Task: estimate the DFT (r2SCAN) result for V substituting for Mo in MoAl5 (space group R-3c) (1 in 8).
Answer: lattice parameter a 4.900 Å, length of lattice vector c 26.19 Å, average distance from the dopant site to its 12 nearest neighbors 2.754 Å and volume change per atom -0.197 %

Q: What does DFT (r2SCAN) give for S substituting for O in La2BiO2 (space group I4/mmm) (1 in 10)?
A: The lattice parameter a is 4.139 Å, the length of lattice vector c is 14.32 Å, the average distance from the dopant site to its 4 nearest neighbors is 2.647 Å and the volume change per atom is 3.723 %.

Task: estimate the DFT (r2SCAN) result for Rh substituting for Co in Co4InO8 (space group F-43m) (1 in 8).
Answer: lattice parameter a 8.216 Å, average distance from the dopant site to its 6 nearest neighbors 2.020 Å and volume change per atom 2.466 %

Task: estimate the DFT (r2SCAN) result for a Rh_Ge center in MnGaGe (space group P4/nmm, tetragonal) (1 in 8).
Answer: lattice parameter a 4.068 Å, length of lattice vector c 5.862 Å, average distance from the dopant site to its 9 nearest neighbors 2.597 Å and volume change per atom 1.409 %

Q: What does DFT (r2SCAN) give for VRu3 (space group Pm-3m, cubic)?
A: The lattice parameter a is 3.775 Å, the volumetric mass density is 10.93 g/cm³, the avg. NN distance rNN is 2.669 Å and the shortest nearest-neighbor distance is 2.669 Å.

Task: estimate the DFT (r2SCAN) result for Hg2Zn3SeTe4 (space group Cm, monoclinic).
Answer: lattice parameter a 7.610 Å, b-axis lattice constant 4.394 Å and length of lattice vector c 18.13 Å

Task: estimate the DFT (r2SCAN) result for La2MoO6 (space group I41/acd, tetragonal).
Answer: lattice parameter a 5.800 Å and length of lattice vector c 32.12 Å

Q: What does DFT (r2SCAN) give for a Co_Pt center in TiMnPtAl (space group F-43m, cubic) (1 in 8)?
A: The lattice parameter a is 6.016 Å, the average distance from the dopant site to its 8 nearest neighbors is 2.516 Å and the volume change per atom is 0.101 %.

Task: estimate the DFT-PBEsol result for a Ni_Co center in U2Co3Si (space group P63/mmc, hexagonal) (16.7% Ni).
Answer: lattice parameter a 5.017 Å, length of lattice vector c 7.453 Å, average distance from the dopant site to its 12 nearest neighbors 2.661 Å and volume change per atom 0.539 %

Task: estimate the DFT (r2SCAN) result for Cu5Ge (space group R32, rhombohedral).
Answer: lattice parameter a 4.462 Å and length of lattice vector c 12.57 Å

Task: estimate the DFT (r2SCAN) result for HgIn2Se2Te2 (space group C2, monoclinic).
Answer: lattice parameter a 8.628 Å, b-axis lattice constant 12.00 Å and length of lattice vector c 6.187 Å

Task: estimate the DFT (r2SCAN) result for a Sb_Sn center in Pb2SnSe2Te (space group P3m1, trigonal) (1 in 4).
Answer: lattice parameter a 4.429 Å, length of lattice vector c 10.80 Å, average distance from the dopant site to its 6 nearest neighbors 3.081 Å and volume change per atom 0.263 %

Q: What does DFT (r2SCAN) give for Ti3Fe (space group Cmcm, orthorhombic)?
A: The lattice parameter a is 2.951 Å, the b-axis lattice constant is 10.08 Å and the length of lattice vector c is 8.284 Å.

Task: estimate the DFT (r2SCAN) result for SrMgSi4 (space group P6/mmm, hexagonal).
Answer: lattice parameter a 4.488 Å, length of lattice vector c 6.719 Å, volumetric mass density 3.178 g/cm³, avg. NN distance rNN 2.666 Å and average nearest-neighbor distance around Si (CN = 7) 2.687 Å

Q: What does DFT (r2SCAN) give for a Ga_Si center in wurtz-stannite Ag2ZnSiS4 (1 in 4)?
A: The lattice parameter a is 7.330 Å, the b-axis lattice constant is 7.061 Å, the length of lattice vector c is 6.464 Å, the average distance from the dopant site to its 4 nearest neighbors is 2.274 Å and the volume change per atom is 0.657 %.

Q: What does DFT (r2SCAN) give for MoNiCu (space group P-6m2, hexagonal)?
A: The lattice parameter a is 4.119 Å, the length of lattice vector c is 2.515 Å, the volumetric mass density is 9.807 g/cm³, the avg. NN distance rNN is 2.424 Å and the shortest nearest-neighbor distance is 2.378 Å.

Q: What does DFT (r2SCAN) give for a Bi_Sn center (site 1 of 3) in Ca2IrPd3Sn4 (space group P-4m2, tetragonal) (1 in 16)?
A: The lattice parameter a is 4.426 Å, the length of lattice vector c is 11.29 Å, the average distance from the dopant site to its 4 nearest neighbors is 2.818 Å and the volume change per atom is 1.091 %.

Q: What does DFT (r2SCAN) give for a Bi_Te center (3-fold site) in RuFeTe4 (space group P2/m, monoclinic) (1 in 16)?
A: The lattice parameter a is 5.349 Å, the b-axis lattice constant is 3.930 Å, the length of lattice vector c is 6.359 Å, the average distance from the dopant site to its 3 nearest neighbors is 2.679 Å and the volume change per atom is 0.342 %.

Q: What does DFT (r2SCAN) give for a P_C center in CsCuC2 (space group P42/mmc, tetragonal) (1 in 16)?
A: The lattice parameter a is 4.930 Å, the length of lattice vector c is 9.329 Å, the avg. dopant–NN distance is 1.626 Å and the volume change per atom is 0.803 %.

Q: What does DFT (r2SCAN) give for a Hf_Nb center (14-fold site) in Nb3GaC (space group Cmcm, orthorhombic) (1 in 18)?
A: The lattice parameter a is 3.297 Å, the b-axis lattice constant is 10.72 Å, the length of lattice vector c is 8.463 Å, the average distance from the dopant site to its 2 nearest neighbors is 2.216 Å and the volume change per atom is 0.641 %.

Q: What does DFT (r2SCAN) give for Cd substituting for Ga in Zn2Ga (space group I4/mmm) (1 in 9)?
A: The lattice parameter a is 3.600 Å, the length of lattice vector c is 7.466 Å, the average distance from the dopant site to its 10 nearest neighbors is 2.806 Å and the volume change per atom is 0.867 %.

Q: What does DFT (r2SCAN) give for Li2PbGeS3Se (space group Cm, monoclinic)?
A: The lattice parameter a is 8.000 Å, the b-axis lattice constant is 9.237 Å and the length of lattice vector c is 6.128 Å.

Q: What does DFT (r2SCAN) give for an Au_Mg center (14-fold site) in Ba4Mg3Ag (space group P4/mmm, tetragonal) (1 in 12)?
A: The lattice parameter a is 4.233 Å, the length of lattice vector c is 17.41 Å, the average distance from the dopant site to its 14 nearest neighbors is 3.894 Å and the volume change per atom is -2.107 %.

Q: What does r2SCAN+D3(BJ) give for ScSbS3 (space group P21/m, monoclinic)?
A: The lattice parameter a is 6.803 Å, the b-axis lattice constant is 3.740 Å, the length of lattice vector c is 9.086 Å, the volumetric mass density is 3.777 g/cm³, the avg. NN distance rNN is 2.541 Å and the lattice angle β of the conventional cell is 90.56 degrees.

Q: What does DFT (r2SCAN) give for a Ga_Sn center in Pd2AgSn2 (space group P-3m1, trigonal) (1 in 12)?
A: The lattice parameter a is 4.578 Å, the length of lattice vector c is 5.388 Å, the average distance from the dopant site to its 5 nearest neighbors is 2.648 Å and the volume change per atom is -1.147 %.

Q: What does DFT-PBEsol give for Ge6SSe4Te (space group P1, triclinic)?
A: The lattice parameter a is 3.937 Å, the b-axis lattice constant is 6.819 Å and the length of lattice vector c is 10.72 Å.

Q: What does r2SCAN+rVV10 give for a Cl_S center in Ge6SSeTe4 (space group P3m1, trigonal) (1 in 4)?
A: The lattice parameter a is 4.095 Å, the length of lattice vector c is 21.20 Å, the average distance from the dopant site to its 3 nearest neighbors is 2.883 Å and the volume change per atom is 0.957 %.

Task: estimate the DFT (r2SCAN) result for Al substituting for Pt in YbPtBi (space group F-43m) (1 in 16).
Answer: lattice parameter a 6.723 Å, average distance from the dopant site to its 8 nearest neighbors 2.976 Å and volume change per atom 0.607 %

Task: estimate the DFT-PBEsol result for VCo4Ga3 (space group I4/mmm, tetragonal).
Answer: lattice parameter a 4.019 Å, length of lattice vector c 11.37 Å, volumetric mass density 8.966 g/cm³, avg. NN distance rNN 2.451 Å and shortest nearest-neighbor distance 2.448 Å

Task: estimate the DFT (r2SCAN) result for Pb substituting for Si in RuPdGeSi (space group Pmn21) (1 in 8).
Answer: lattice parameter a 3.217 Å, b-axis lattice constant 5.712 Å, length of lattice vector c 6.555 Å, average distance from the dopant site to its 8 nearest neighbors 2.728 Å and volume change per atom 2.967 %

Q: What does r2SCAN+D3(BJ) give for a Bi_Te center in W3MoS7Te (space group P3m1, trigonal) (1 in 4)?
A: The lattice parameter a is 3.201 Å, the length of lattice vector c is 25.36 Å, the average distance from the dopant site to its 3 nearest neighbors is 2.898 Å and the volume change per atom is -0.036 %.

Q: What does DFT (r2SCAN) give for Ga substituting for Sn in a sheet of HfMoSn2Se8 (1 in 6) (remark: doubtful: the cells may differ in a second way, such as a distortion that only some of them made, so their differences needn't come from the stated change)?
A: The lattice parameter a is 7.407 Å, the b-axis lattice constant is 13.34 Å, the z_max − z_min of the atomic positions is 3.451 Å and the relative variation of the area per atom is -0.401 %.